Simulation summary

r²SCAN predicts that Hf as a dilute alloying solute in hexagonal Ta2SiC (#194) has a solution energy of Hf relative to its pure element of -1.45 eV, a Hf dissolution enthalpy under solute-saturated conditions of 0.43 eV and a misfit volume of Hf of 2.7 Å^3.